| formula | system | method | remark | result |
|---|---|---|---|---|
| reaction Al(CH3CH(CH2)CH3)2(EtCp)* → Al(CH3CH(CH2)CH3)2* + (EtCp)* on Al/Ir-terminated IrAl(110) | - | harmonic transition-state theory on optB88-vdW//rev-vdW-DF2 | the same calculation in rev-vdW-DF2 missed its lab check on barriers; no saddle was found on the path | log10 of the forward rate constant in s⁻¹ at 200 °C 10.6; log10 of the forward rate constant in s⁻¹ at 300 °C 11.4; log10 of the forward rate constant in s⁻¹ at 400 °C 11.9; log10 of the reverse reaction rate per site in s⁻¹ at unit coverages and 300 °C 6.6; log10 γ at 300 °C, γ = reaction probability per gas-surface collision 0.0 |
| 4H-SiC | Pd dopant on a C site (PdC), 4H, C(h) site, q = +2 | r²SCAN | - | interatomic separation r(Pd-Si) for the 3 Si atoms closest to Pd 2.22 angstrom; harmonic palladium–silicon stretch constant for the 3 closest silicon atoms 13.9 eV/Å²; 4th shortest Pd–Si interatomic distance 2.24 angstrom; Pd–Si stretching force constant for the 4th nearest Si atom 13.1 eV/Å² |
| aqueous-phase scission of the germanium–silicon bond in GeH2(SiH3)-SiH3 (a molecular model for SiGe) by NH3 | direct mechanism with no adduct intermediate, 3 additional explicit waters, etchant concentration 1 mol/L | PBE0-D3(BJ)/SMD//B3LYP-D4 | this method missed its lab check; ωB97M-V's barriers for Ge and SiGe are far above those from measured etch rates | overall free-energy barrier ΔG‡ (25 °C, largest climb from the reactants or any earlier minimum) 168.6 kJ/mol; log10 of the reaction rate per bond in 1/s from the Eyring equation at 25 °C with 1 M etchant -16.7 |
| pristine Mo(110) | reaction Mo(PhEt)2 → Mo(PhEt)* + PhEt* (Mo(PhEt)2 = bis(ethylbenzene)molybdenum) at a full inhibitor layer of butanal (bound by butanal → C4H7O* + ½ H2; 5.9 per nm²), 1.54 nm² surface unit cell | rev-vdW-DF2//r2SCAN+rVV10 | not checked against measurements; a surface atom is drawn up, over an unknown barrier; from a constrained structure, not a true saddle | transition-state energy relative to the separated reactants 8.28 eV; activation barrier relative to the adsorbed state 8.86 eV; inhibitor-induced shift in transition-state energy (inhibited minus uninhibited surface, each at its best site) 11.18 eV |
| otherwise Cl-covered Si(001)-2×1 | reaction SiCl2(g) → SiCl2* (addition to dangling bonds; the Si atom bridges the two sites) at the two atoms of one dimer (bare Si and bare Si), 2.36 nm² cell | HSE06-D3(BJ)//r2SCAN+rVV10 | not checked against measurements | reaction energy with the separated reactants as the zero of energy, to the product -2.64 eV |
| N2(ads) on clean Rh(111) | adsorbed as the whole molecule, 1.01 per square nanometre | vdW-DF2 | - | min. d(N–Rh), adsorbate N to surface Rh 2.00 angstrom |
| the aqueous conversion of [Fe(C2H8N2)(H2O)4]²⁺ (octahedral, quintet, ligand bound by 2 amine N) to [Fe(C2H8N2)(H2O)5]²⁺ (octahedral, quintet, ligand bound by 1 amine N) | balanced by liquid water; ligand, in any protonation state: ethylenediamine | ωB97M-V/SMD//B3LYP-D4 with no outer waters | not checked against measurements | ΔG⦵ at 25 °C 36.5 kJ/mol |
| reaction Ru(tmm)* → Ru(CH2C(CH)CH2)* + H* on Ru/Si-terminated CsCl-type RuSi(110) | tmm: trimethylenemethane | rev-vdW-DF2 | this method puts whole depositions too far uphill | reaction energy with each species adsorbed separately 0.26 eV |